Computed values

Crystal & Symmetry & Theory & Result \\
\hline
Zr$_{9}$In$_{2}$Sn & P4/mmm & DFT (r2SCAN) & 5s orbital population per Sn atom (occupied states) 1.3; Sn 5s-band center vs. E$_{F}$ (occupied states) -8.30 eV; 5p orbital population per Sn atom (occupied states) 3.0; Sn 5p-band center vs. E$_{F}$ (occupied states) -3.12 eV \\
Cs$_{2}$ZnSn & Cmcm & DFT (r2SCAN) & 5p orbital population per Cs atom (occupied states) 6.0; normalized first moment of the occupied Cs 5p projected density of states about the VBM -10.26 eV; 3d orbital population per Zn atom (occupied states) 10; normalized first moment of the occupied Zn 3d projected density of states about the VBM -7.11 eV; 5s orbital population per Sn atom (occupied states) 1.7; normalized first moment of the occupied Sn 5s projected density of states about the VBM -6.45 eV \\